{"compound": "Y2TeSe", "space_group": "No. 194", "system": "(11-20) surface plane, 8.2 Å thick layer", "method": "r2SCAN meta-GGA", "work function [eV]": 3.0}
{"compound": "indium gallium aluminum phosphide InGaAl4P6", "space_group": "No. 156", "system": "neutral In-on-P antisite (In_P) (site 5 of 6), cell size N_atoms = 36", "method": "DFT (PBEsol)", "remark": "doubtful: the moment doesn't fit the electron count, so bands are partly filled on this k-mesh", "total magnetic moment per cell [μB]": 1.749, "largest single-site spin moment (m_max) [μB]": 0.228}